First-principles data

crystal	symmetry	theory	polycrystalline transverse sound velocity [km/s]	Debye temperature ΘD from the average sound velocity [K]
Au2Mg2Sr2Si3Ge	C2	PET-OMat-S (machine-learned potential)	2.633	314.2